Calculated properties

- triclinic CrV2O6 (P-1, No. 2): r2SCAN+U calculated least direct gap 1.09 eV